1. AuCu2 (I4/mmm), (110) surface, 8.6 Å film: WC (remark: doubtful: it includes the strain energy of another functional's geometry) surface energy γ 1.57 J/m2
2. monoclinic AgCuMn2Se8Sn2Zn2 (No. 5): PBEsol net spin moment 0.53 μ_B/atom
3. tetragonal B2CrIr5Sc2 (No. 127): PBEsol+DMFT highest long-lived on-site d-electron moment in the paramagnetic (PM) phase 3.173 μB, largest instantaneous d-electron local moment 3.461 μB
4. perovskite calcium ferrate(IV) (No. 62), neutral hydrogen in an interstitial position, 40-atom cell: HSE06 (remark: doubtful: the cells may differ in a second way, such as a distortion that only some of them made, so their differences needn't come from the stated change) mean density of states in a window of roughly ±0.4 eV centred on E_F 0.066 states/eV per atom
5. MnP-type PtGe (Pnma), (110) surface, 6.2 Å film: PBEsol computed band gap 0.00 eV; vs measured: bulk PtGe (B31, Pnma): band gap = 0 eV (a metal, no gap)
6. orthorhombic sodium aurate (NaAuO2) (No. 63), (100)-oriented surface, 5.4 Å film: PBEsol conduction band minimum below the vacuum level 4.01 eV
7. cubic Laves phase Co2Ti, beryllium atom occupying a cobalt lattice site, 1 in 16: r²SCAN+rVV10 mean density of states in a window of roughly ±0.4 eV centred on E_F 1.278 states/eV per atom
8. orthorhombic N2STi2 (No. 36): LMBJ average electron effective mass 1.07 mₑ
9. Ta2Sn3S2Se8 (P3m1): r²SCAN+D3(BJ) unit-cell parameter a 3.666 Å, lattice constant c 30.91 Å
10. trigonal NiRu (No. 156): HSE12 mean density of states in a window of roughly ±0.4 eV centred on E_F 0.588 states/eV per atom
11. hexagonal AsFrZn (11-20) (No. 187), 8.5 Å film: PBEsol computed band gap 0.96 eV
12. tetragonal Co4Ga3Ta (No. 139): PBEsol volume per atom 12.1 Å^3/atom
13. tetragonal As2GaNi7 (100) (No. 139), 3.6 Å film: r²SCAN+rVV10 (remark: doubtful: the cells may differ in a second way, such as a distortion that only some of them made, so their differences needn't come from the stated change) surface energy γ 1.95 J/m2
14. monoclinic Al4B3GaN8 (No. 8), neutral aluminum vacancy (site 3 of 4), 48-atom cell, from the pure elements: r²SCAN+D3(BJ)-ATM E_form 8.73 eV
15. monoclinic Cr2NbSe6 (No. 12), neutral boron in an interstitial position, 27-atom cell: HSE06 M_tot per cell 16.25 μB, highest spin magnetic moment among all atomic sites 3.085 μB
16. tetragonal AgBaCuSb2 (100) (No. 129), 7.1 Å film: optB88-vdW (remark: doubtful: it includes the strain energy of another functional's geometry) surface energy γ 0.65 J/m2